Simulation summary

Q: What does TM give for monoclinic TiGeN2O in Cc (remark: doubtful: it includes the strain energy of another functional's geometry)?
A: The formation energy is -1.1 eV per atom.

Task: estimate the DFT (PBEsol) result for rhombohedral Zn3MgGe2O8 in R-3m.
Answer: formation energy -1.8 eV per atom

Q: What does HSE06 hybrid DFT give for monoclinic PbK2SSe in P21/m?
A: The formation energy is -1.0 eV per atom.

Q: What does r2SCAN meta-GGA give for monoclinic Ti2ZrMoS8 (titanium zirconium molybdenum sulfide) in C2/m (remark: doubtful: it includes the strain energy of another functional's geometry)?
A: The formation energy is -1.4 eV per atom.

Q: What does SevenNet-0 (machine-learned potential) give for monoclinic Y5Rh2O12 (yttrium rhodium oxide) in C2/m?
A: The formation energy is -2.6 eV per atom.

Task: estimate the r2SCAN meta-GGA result for Ti8CuNi2Pt in I4/mmm.
Answer: formation energy -0.4 eV per atom

Q: What does r2SCAN meta-GGA give for tetragonal GaAlSb2 (gallium aluminum antimonide) in I-42d?
A: The formation energy is -0.2 eV per atom.

Q: What does DFT (PBEsol) give for orthorhombic Bi4SeTe5 in Imm2?
A: The formation energy is -0.1 eV per atom.

Q: What does mBEEF give for rhombohedral ZrSHCl in R3m (remark: doubtful: it includes the strain energy of another functional's geometry)?
A: The formation energy is -1.4 eV per atom.

Q: What does DFT (PBEsol) give for monoclinic Sc5SiSe3S in Cm?
A: The formation energy is -1.6 eV per atom.

Q: What does DFT-LDA give for monoclinic TaHfTeSSe2 in C2/m (remark: doubtful: it includes the strain energy of another functional's geometry)?
A: The formation energy is -1.0 eV per atom.

Q: What does r2SCAN meta-GGA give for orthorhombic intermetallic RePt3Fe4 in Fmm2 (remark: not the ground state; doubtful: it includes the strain energy of another functional's geometry)?
A: The formation energy is 0.0 eV per atom.

Q: What does r2SCAN meta-GGA give for YZn2Ga2 in P4/nmm?
A: The formation energy is -0.5 eV per atom.

Q: What does DFT (PBEsol) give for hexagonal Ba6GaBiSb (barium gallium bismuth antimonide) in P-6?
A: The formation energy is -0.7 eV per atom.

Task: estimate the vdW-DF2 result for W2C3 in Imm2 (remark: doubtful: it includes the strain energy of another functional's geometry).
Answer: formation energy 0.7 eV per atom

Task: estimate the MACE-MPA-0 (machine-learned potential) result for tetragonal intermetallic VMoPt12Pd2 in I4/mmm.
Answer: formation energy -0.2 eV per atom

Q: What does r2SCAN meta-GGA give for NbSn2 in Fddd?
A: The formation energy is -0.1 eV per atom.

Q: What does r2SCAN meta-GGA give for tetragonal Au4GaSnSb2 (gold gallium tin antimonide) in I4/mmm?
A: The formation energy is -0.1 eV per atom.

Task: estimate the r2SCAN meta-GGA result for cubic zirconium diselenide in Fd-3m.
Answer: formation energy -1.6 eV per atom

Q: What does r2SCAN+SOC give for monoclinic intermetallic Mg2La3In4 in C2/m (remark: doubtful: it includes the strain energy of another functional's geometry)?
A: The formation energy is -0.6 eV per atom.

Q: What does PET-OMAD-S (machine-learned potential) give for monoclinic InAl2Cu4BS8 in C2?
A: The formation energy is -0.6 eV per atom.

Q: What does r2SCAN meta-GGA give for monoclinic GaAl3InBP6 in Cm?
A: The formation energy is -0.4 eV per atom.

Task: estimate the HSE06 hybrid DFT result for trigonal Zr2Ni4GaSb (zirconium nickel gallium antimonide) in P-3m1 (remark: doubtful: it includes the strain energy of another functional's geometry).
Answer: formation energy -0.7 eV per atom

Task: estimate the HSE06 hybrid DFT result for orthorhombic ScTiN (scandium titanium nitride) in Pnma (remark: doubtful: it includes the strain energy of another functional's geometry).
Answer: formation energy -1.3 eV per atom